Within r2SCAN, MgRh2ZnGa2 (P-3m1) is found to have an EFG tensor eigenvalue V_zz for Zn of 3.87 ×10²¹ V/m², a η of the EFG at Zn of 0.00, an unsigned quadrupole coupling constant (QCC) of Zn of 11.4 MHz, a highest-frequency Zn NQR line of 3.42 MHz, an EFG tensor eigenvalue V_zz for Ga of 2.08 ×10²¹ V/m² and a η of the EFG at Ga of 0.00.
Within r2SCAN, Ca2Co12As7 (P-6) is found to have a theoretical bandgap energy of 0.00 eV.
Within r2SCAN, ScCoGa5 (P4/mmm) is found to have a PDOS(E_F) of scandium 3d orbitals per eV per atom of Sc of 0.41, a PDOS(E_F) of cobalt 3d orbitals per eV per atom of Co of 0.57, a PDOS(E_F) of gallium 4s orbitals per eV per atom of Ga of 0.030 and a PDOS(E_F) of gallium 4p orbitals per eV per atom of Ga of 0.17.
La6SbO12 (R-3) was studied in r2SCAN, where its ΔH_f equals -3.25 eV atom⁻¹.
orthorhombic MnCoSi (Pnma) was studied in r2SCAN, where its total magnetic moment per atom equals 1.32 μB/atom.
Within HSE06, CrSi4O10 (P-1) is found to have a theoretical smallest valence-to-conduction band separation at the same k-point of 3.75 eV.
Within r²SCAN+rVV10 shifted to the HSE06 gap, C16H6AuCuF10N2 (P1) is found to have a direct absorption edge (α = 1 μm⁻¹) of 3.73 eV, a theoretical E_onset − E_g of 0.00 eV, a direct absorption edge (α = 10 μm⁻¹) of 3.84 eV, an α_direct at λ = 589 nm of 0.00 per μm and a maximum theoretical PV efficiency for a 0.5-micrometer-thick absorber (direct absorption only) of 0.5 %.
Within r²SCAN+U+rVV10, CsNaMoBr6 (P312) is found to have a NN Mo–Br separation of 2.56 Å, a NN Na–Br separation of 2.90 Å and a NN Cs–Br separation of 3.56 Å.
Within r2SCAN, MgHfAu4 (C2/m) (remark: metallic, and in good metals electrons carry most of the heat) is found to have a bulk/shear modulus ratio of 2.86, a v_l of 3.59 km/s, a sound velocity v_T (shear mode) of 1.75 km/s, an average sound speed v_avg of 1.97 km/s, a Debye temperature θ_D of 224 K and a minimum lattice thermal conductivity of 0.58 W m-1 K-1.
Within r2SCAN, MnCo3Al4 (P4/mmm) is found to have a bulk elastic modulus of 141 GPa.
Within r2SCAN, CrCo3 (I4/mmm) is found to have a Cr atomic magnetic moment μ(Cr) of -2.80 μ_B.
Within r²SCAN+rVV10, Pd2SbTe2 (P63/mmc) is found to have a spectral width of the indefinite-permittivity range of 0.00 eV and a mean ε2 over 800–2500 nm (interband only, no Drude term) of 51.
Within r2SCAN, Sr2Rh4CuSn3 (P-4m2) is found to have a stiffness matrix element C11 of 139 GPa, a stiffness matrix element C12 of 69.0 GPa, a stiffness matrix element C13 of 91.2 GPa, a stiffness matrix element C33 of 144 GPa, a stiffness matrix element C44 of 35.1 GPa and a stiffness matrix element C66 of 36.9 GPa.
Within r2SCAN, TaNi6Ga (P-6m2) is found to have an unscreened Drude ħω_p of 2.51 eV, a minimum principal-axis bare plasma energy ħω_p,min of 1.93 eV, a lowest volume plasmon energy E_p of 16.68 eV, an absorptance averaged over the solar spectrum in the opaque limit of 39 %, a T_lum (film thickness 10 nm) of 15 % and a spectral width of the indefinite-permittivity range of 0.00 eV.
gadolinium(III) chloride (Cmcm) was studied in r²SCAN+rVV10, where its valence band edge splitting ΔE_v between spin channels equals 0.01 eV and its spin splitting between the conduction band edges equals 0.32 eV.
InCr5Se8 (F-43m) was studied in r2SCAN, where its occupation n_5s per In atom equals 1.0, its centroid of the occupied In 5s PDOS (E_F = 0) equals -7.08 eV, its occupation n_5p per In atom equals 1.6, its occupation n_3d per Cr atom equals 4.7, its centroid of the occupied Cr 3d PDOS (E_F = 0) equals -2.36 eV and its occupation n_4p per Se atom equals 4.7.
MnNi4Pd (F-43m) was studied in r2SCAN, where its unscreened Drude ħω_p equals 4.81 eV, its lowest volume plasmon energy E_p equals 8.55 eV, its plasmonic FOM (−Re ε/Im ε) at 633 nm equals 0.17, its absorptance averaged over the solar spectrum in the opaque limit equals 35 %, its T_lum (film thickness 10 nm) equals 22 % and its mean ε2 over 800–2500 nm (interband only, no Drude term) equals 38.
Pd3Te2 (Cmcm) was studied in r2SCAN, where its λ at the reflectance dip equals 410 nm and its reflectance R(λ_dip) equals 38 %.
Within HSE06, BaEuCl2F2 (P4mm) is found to have a theoretical smallest valence-to-conduction band separation at the same k-point of 3.22 eV.
ScMg2Zr (P4mm) was studied in r2SCAN, where its ε_2^inter(0.5 eV) equals 48, its ε_2^inter(0.75 eV) equals 48, its ε_2^inter(1 eV) equals 41, its ε_2^inter(1.25 eV) equals 46, its ε_2^inter(1.5 eV) equals 30 and its ε_2^inter(2 eV) equals 25.
caesium superoxide (C2/m) was studied in r2SCAN, where its minimum O–O interatomic distance equals 1.33 Å and its NN Cs–O separation equals 3.02 Å.
Within r²SCAN+rVV10, Sr3Ca3SnS8 (R-3m) is found to have an energy above the ground-state hull of 38 meV atom⁻¹, an atomisation energy per atom of 4.77 eV atom⁻¹, a crystallographic density D_x of 3.23 g/cc and a ΔH_f (incl. SOC) of -2.066 eV atom⁻¹.
AgGeO3 (Pmma) was studied in r²SCAN+rVV10, where its bulk elastic modulus equals 50 GPa.
Within r2SCAN, the 237Np Mössbauer spectrum of Rb2KNpO5 (Immm) is found to have a Np Mössbauer isomer shift with respect to NpAl2 of -82 mm/s, a neptunium nuclear quadrupole coupling e²Qq of -94.35 mm/s, an EFG tensor eigenvalue V_zz for Np of -48.2 ×10²¹ V/m² and a η of the EFG at Np of 0.08.
TiNbCu2Si4 (P4mm) was studied in r2SCAN, where its occupation n_3d per Ti atom equals 3.2, its centroid of the occupied Ti 3d PDOS (E_F = 0) equals -2.00 eV, its occupation n_4d per Nb atom equals 4.6, its centroid of the occupied Nb 4d PDOS (E_F = 0) equals -2.78 eV, its occupation n_3d per Cu atom equals 9.7 and its centroid of the occupied Cu 3d PDOS (E_F = 0) equals -3.81 eV.
CdMn2Cl6 (P-31m) was studied in r²SCAN+U+rVV10, where its atomic volume equals 23.5 Å^3/atom.
Within r2SCAN, SrRh (Cmcm) is found to have an ε_2^inter(0.5 eV) of 14, an ε_2^inter(0.75 eV) of 11, an ε_2^inter(1 eV) of 13, an ε_2^inter(1.25 eV) of 13, an ε_2^inter(1.5 eV) of 13 and an ε_2^inter(2 eV) of 20.
CaLa2Sc2In5 (P4/mbm) was studied in r2SCAN, where its EFG tensor eigenvalue V_zz for Ca equals -0.76 ×10²¹ V/m², its η of the EFG at Ca equals 0.00, its unsigned quadrupole coupling constant (QCC) of Ca equals 0.751 MHz, its highest-frequency Ca NQR line equals 0.161 MHz, its EFG tensor eigenvalue V_zz for La equals 9.78 ×10²¹ V/m² and its η of the EFG at La equals 0.43.
Within r2SCAN, YPt4Zn (F-43m) is found to have an ω_p of 4.28 eV, a Fermi velocity v_F (rms) of 6.08 ×10⁵ m/s and a ρ_0λ product of 16.7 ×10⁻¹⁶ Ω m².
Within r²SCAN with spin–orbit coupling, C16H12CdN6O4 (C2/c) is found to have a SOC-induced valence-band spin splitting of 0.00 meV, a k-linear spin-splitting coefficient of the valence band of 0.00 eV Å, a CB spin splitting of 0.00 meV and a coefficient α of the linear-in-k spin splitting in the conduction band of 0.00 eV Å.
Within r2SCAN, PtAu2Sn3 (R-3c) is found to have an occupation n_5p per Sn atom of 2.6 and a centroid of the occupied Sn 5p PDOS (E_F = 0) of -3.58 eV.
Within r²SCAN+rVV10, Ba3Au3P2 (Cmcm) is found to have a DOS(E_F) of 0.31 per eV per atom.